Calculated properties

wurtzite GaN with Mg on 16.7% of the cation sites and Hf on 16.7% of the cation sites ((0001) film at 0% biaxial strain, one quasi-random Ga32Mg8Hf8N48 cell, lowest unconstrained path found for polarization reversal in 48 formula units) was studied in r²SCAN+rVV10 (remark: not checked against measurements), where its energy barrier for polarization reversal equals 89.6 meV per formula unit.
NiSi in Pnma, #62 (structure type MnP, lattice parameters b < a < c, loaded normal to (010) under uniaxial strain conditions, zero lateral strain) was studied in r²SCAN (remark: not well converged with the k-mesh, so an early peak may not be real), where its true stress in tension at 1.2% strain equals 2.91 GPa, its true stress in tension at 3% strain equals 7.12 GPa, its true stress in tension at 6% strain equals 13.3 GPa, its true stress in tension at 9% strain equals 19.0 GPa and its true stress in tension at 12% strain equals 23.8 GPa.
Within r²SCAN molecular dynamics, the recoil ejection of TiH from the surface of initially bare TiN(100), then modified (added H: 1.4 per nm²) (kick along the outward normal to the group TiH as a whole, which has 5 Ti-N bonds to the surface and whose Ti lies 1.75 Å below the highest atom, 0.71 nm² cell at 0 K, one trajectory after a recoil of 8.95 eV) is found to have a TiH center-of-mass kinetic energy along the surface normal at 8.8 fs of 8.13 eV, a TiH center-of-mass kinetic energy along the surface normal at 19.3 fs of 6.03 eV, a TiH center-of-mass kinetic energy along the surface normal at 29.8 fs of 3.96 eV, a TiH center-of-mass kinetic energy along the surface normal at 43.3 fs of 2.30 eV, a TiH center-of-mass kinetic energy along the surface normal at 62.8 fs of 1.31 eV and a TiH center-of-mass kinetic energy along the surface normal at 88.3 fs of 0.82 eV.
Within r²SCAN + transition-state theory with a kT/h prefactor, an O vacancy near the interface of HfO2/SiO2 on Si(001) (model 2) (0.5 Å into the amorphous SiO2 from interface 1, the upper (001) face of Si against SiO2, total charge 0, reaction: Si-Si + H2O → Si-OH + H-Si) (remark: one path at one site in one model; the bonds that change differ from those named; not checked against measurements) is found to have a log₁₀ of the forward reaction rate (s⁻¹) including zero-point energy at 125 °C of -16.1, a log₁₀ of the forward reaction rate (s⁻¹) including zero-point energy at 400 °C of -4.0, a log10 of the backward rate constant in s⁻¹, including ZPE correction, at 125 °C of -16.3 and a log10 of the backward rate constant in s⁻¹, including ZPE correction, at 400 °C of -4.1.
Within binary-encounter-Bethe (BEB) theory on G0W0 levels//ωB97X-D3(BJ), gaseous InCl2(OH) (name: dichloro(hydroxo)indium) (remark: not checked against measurements) is found to have an electron ionization (EI) cross-section peak energy of 78 eV.
An In atom (with a share of the trapped electrons; neighbours O at 2.11, 2.14, 2.26 and 2.27 Å; nearest metal In at 3.11 Å; 1.75 Å from the defect) at an O vacancy with one H 3.1 Å away (charge -1; as H on metal; the missing O was bonded to 4 In; the metals nearest to the vacant site are In at 1.7 Å, In at 1.9 Å, In at 2.2 Å, In at 3.1 Å and In at 3.7 Å) in amorphous In-Ga-Zn oxide (In:Ga:Zn = 10:1:1) was studied in HSE06 ΔSCF on r²SCAN geometries (remark: not checked against measurements; a learned potential made the glass; it may ionize in a larger cell; metals trap two of the electrons, and in HSE06 such forms are almost never as stable as charge +1; without the cell's charged background, about 0.2 eV higher per unit of positive charge), where its In 3d XPS binding energy shift vs. the mean over In atoms in the defect-free film equals -0.71 eV.
Within HSE06, the (W_Hf–V_Hf) defect complex in monoclinic HfO2 in P21/c, #14 (charge -3, spin 1/2, about C1 symmetry, nucleus: Hf with 7 O at 2.04 to 2.23 Å, 3.44 Å from the atom with the most spin) is found to have a Voronoi spin population of the atom of 0.005 electrons and a Nd↑ − Nd↓ in the atom's PAW sphere of 0.005 electrons.
Pca2₁ HfO2 with Mg on 6.25% and Ta on 12.5% of the cation sites (stress-free boundary conditions, one quasirandom Hf26Ta4Mg2O64 simulation cell, whole-cell polarization switching that swaps polar and spacer layers) was studied in r²SCAN+rVV10 (remark: not checked against measurements), where its energy barrier for polarization reversal equals 63.5 meV per formula unit, its energy of the switched state relative to the initial state, with the dopant sites unchanged equals 1.6 meV per formula unit and its Ps = ΔP/2 along the c axis equals 53.1 μC/cm2.